First-principles data

Mo3Si (Pm-3n), N trapped at a vacancy of Mo; r2SCAN+rVV10 on rescaled r2SCAN geometries (remark: not checked against measurements); log10 of the vacancy-to-host-atom ratio at which half of the nitrogen is trapped at 100 °C: -25.5; log10 of the vacancy-to-host-atom ratio at which half of the nitrogen is trapped at 400 °C: -14.3; log10 of the vacancy-to-host-atom ratio at which half of the nitrogen is trapped at 800 °C: -9.2
gas-phase reaction Cr(CO)5(NCMe) → Cr(CO)5 + MeCN, NCMe: acetonitrile; a collision-limit estimate on PBE0-D3(BJ) (remark: not checked against measurements); upper-bound log10 k(p→∞) at 200 °C, with k in s⁻¹: 3.6; upper-bound log10 k(p→∞) at 300 °C, with k in s⁻¹: 6.1; upper-bound log10 k(p→∞) at 400 °C, with k in s⁻¹: 7.9
amorphous oxide of In and Zn in the atomic ratio 5:1, O atom (neighbours In at 2.05 Å (which has 5 O), In at 2.06 Å (5 O), In at 2.13 Å (6 O)), defect-free, quenched sample 3; LAK ΔSCF on r2SCAN geometries (remark: not checked against measurements; a learned potential made the glass); XPS chemical shift ΔEb of the O 1s level relative to its mean in the defect-free film: -0.33 eV
(La, Na) co-doped Ruddlesden-Popper Sr5Ti4O13 (2 La and 2 Na on Sr sites per 2 formula units), lowest arrangement found, stress-free, space group P1; r2SCAN+rVV10 (remark: not checked against measurements; its symmetry isn't settled); theoretical band-gap energy: 2.39 eV
one fluorine atom introduced into the amorphous Ru72B28 structure, mean over cells, at the highest saddle of the easiest endless path; r2SCAN meta-GGA (remark: a learned potential made the glass); d_min(F–host): 2.00 angstrom; coordination number of F: 5.3
conversion of cyclo[C(CH3)(SiH2)CHCHCHCH]* to cyclo[C(CH3)(SiH)CHCHCHCH]* plus H* on the (210)-oriented, Si-terminated HfSi slab (axes b < c < a); harmonic transition-state theory on RPBE//rev-vdW-DF2; log10(k1/s⁻¹), forward step, T = 200 °C: 13.0; log10(k1/s⁻¹), forward step, T = 300 °C: 13.1; log10(k1/s⁻¹), forward step, T = 400 °C: 13.1; log10 of the backward rate constant in site⁻¹ s⁻¹ at 300 °C and unit coverages: 9.8
trigonal Al3Ni2 (#164), migration of the Cl interstitial, in the fastest direction, within the (001) plane; r2SCAN + harmonic transition-state theory (remark: not checked against measurements; the lowest interstitial has a host atom off its site, which may take a high barrier to reach; in the undisturbed crystal it would dissolve less, bind to vacancies much more strongly and perhaps move faster; the barrier for three-dimensional diffusion is at rougher settings; one hop wasn't confirmed by a DFT saddle, so a barrier may be higher; reaching this path from the most stable site may cost more); common logarithm of the diffusion constant in m² s⁻¹ at 100 °C: -22.2; common logarithm of the diffusion constant in m² s⁻¹ at 400 °C: -15.5; common logarithm of the diffusion constant in m² s⁻¹ at 800 °C: -12.4; diffusion Ea (local Arrhenius slope, 400 °C): 1.12 eV; log10 D0 (D0 in m²/s, T = 400 °C): -7.1
triclinic ordered GeSe0.25S0.75 (#2), I incorporated on the Se sublattice, an ordered alloy, with the pure elements as reservoirs; HSE06 hybrid DFT (remark: not checked against measurements); formation energy with the Fermi level at midgap: 1.05 eV; equilibrium charge state for a mid-gap Fermi level: 1 e; formation energy at the VBM for charge state +1: 0.23 eV; formation energy at the VBM for charge state -1: 3.12 eV
β-Ga2O3 (#12), Be–Li complex (Be_Ga–Li_Ga), in its lowest form at each charge; r2SCAN meta-GGA (remark: the supercell may bias an open shell's anisotropy; not checked against measurements); lowest of the three principal elastic dipole components, charge -2, Fermi level pinned to the VBM (positive = lattice dilation): -6.6 eV; middle principal elastic dipole moment at charge -2, Fermi level at VBM (sign convention: positive expands the crystal): -3.9 eV; elastic dipole tensor, max. principal value (q = -2, EF at VBM, > 0 for expansion): -0.9 eV
gaseous WF5(SH), name: pentafluoro(sulfanyl)tungsten; G0W0@ωB97X-D3(BJ)//ωB97X-D3(BJ) (remark: not checked against measurements); electron binding energy of occupied level 1, numbered downward from the highest with degenerate levels taken together: 11.1 eV; electron binding energy of occupied level 2, numbered downward from the highest with degenerate levels taken together: 12.3 eV; electron binding energy of occupied level 3, numbered downward from the highest with degenerate levels taken together: 14.6 eV; electron binding energy of occupied level 4, numbered downward from the highest with degenerate levels taken together: 14.9 eV; electron binding energy of occupied level 5, numbered downward from the highest with degenerate levels taken together: 15.2 eV; electron binding energy of occupied level 6, numbered downward from the highest with degenerate levels taken together: 15.4 eV
TiSi2 (Fddd), randomly placed Ag atoms on Ti sites, 2.9 per 100 lattice sites, or 9% of the Ti sites, atoms at rest, averaged over directions; PBEsol + Kubo-Greenwood; ρ_res: 120 μΩ-cm; concentration-normalised residual resistivity of the defects: 42 μΩ cm per % of sites
aqueous oxidation of the Si-Si bond of SiH2(NH2)-SiH3 (a cluster model of silicon-rich nitride) by H2O2, 3 further explicit waters, etchant at 1 mol/L, multistep oxidation; DLPNO-CCSD(T)/CBS//B3LYP-D4 plus ωB97M-V/SMD solvation (remark: this method missed its lab check); ΔG(separated reactants → reactant complex) at 25 °C: 23.0 kJ/mol; Gibbs energy at 25 °C of intermediate 1 (bond not yet cleaved) with respect to the infinitely separated reactants: 57.5 kJ/mol; Gibbs energy of TS II relative to the separated reactants, Si–O bond formation and Si–O bond cleavage, 25 °C: 69.7 kJ/mol; Gibbs energy ΔG of the 2nd intermediate (addition complex) relative to the infinitely separated reactants at 25 °C: -11.4 kJ/mol; Gibbs energy of the third transition state relative to the separated reactants (2 Si-O bonds form, Si-Si breaks and O-O breaks, 25 °C): 38.4 kJ/mol; Gibbs free energy of the product complex relative to the separated reactants at 25 °C: -550.9 kJ/mol